DFT results

gas-phase reaction MoCl3(OH)2 → MoCl3(OH) + OH; a collision-limit estimate on ωB97M-V//PBE0-D3(BJ) (remark: not checked against measurements); upper-limit estimate of log10(k_∞ / s⁻¹) at T = 200 °C: -11.0; upper-limit estimate of log10(k_∞ / s⁻¹) at T = 300 °C: -5.9; upper-limit estimate of log10(k_∞ / s⁻¹) at T = 400 °C: -2.3
gas-phase reaction Pt(C2H4)(CO)3 → Pt(CO)3 + C2H4; a collision-limit estimate on CCSD(T)//PBE0-D3(BJ) (remark: not checked against measurements; at the collision or kT/h limit); upper-limit estimate of log10(k_∞ / s⁻¹) at T = 200 °C: 13.0
gas-phase reaction In(allyl)3 → In(allyl)2 + allyl; a collision-limit estimate on ωB97M(2)//PBE0-D3(BJ) (remark: not checked against measurements); upper-limit estimate of log10(k_∞ / s⁻¹) at T = 200 °C: -1.8; upper-limit estimate of log10(k_∞ / s⁻¹) at T = 300 °C: 1.9; upper-limit estimate of log10(k_∞ / s⁻¹) at T = 400 °C: 4.6
gas-phase reaction Sb(NMe2) → Sb + NMe2; a collision-limit estimate on r2SCAN-D4//PBE0-D3(BJ) (remark: not checked against measurements; a ground state's spin is unsure); upper-limit estimate of log10(k_∞ / s⁻¹) at T = 200 °C: -3.3; upper-limit estimate of log10(k_∞ / s⁻¹) at T = 300 °C: 0.0; upper-limit estimate of log10(k_∞ / s⁻¹) at T = 400 °C: 2.4